Simulation summary

compound, system, functional, remark, E_seg relative to the same defect in bulk CoSi2 (negative = bound) [eV]
diffusion of the Co vacancy along the coincidence interface of Si-terminated CoSi2(111) with N-terminated WC-type TaN(0001), "matched at 7:12 surface cells, rotated by 10.9°, TaN strained by -2.2% and -2.2%", RPBE, the same calculation in r2SCAN missed its lab check; an idealized interface; a lower structure may exist; the clean interface may be only metastable, -1.29
diffusion of the Si vacancy along the coincidence interface of Si-terminated CoSi2(111) with β-Si3N4(0001), "4:1 coincidence cell, rotation angle 0°, Si3N4 strained by -1.2% and -1.2%", RPBE, the same calculation in r2SCAN missed its lab check; an idealized interface, -0.39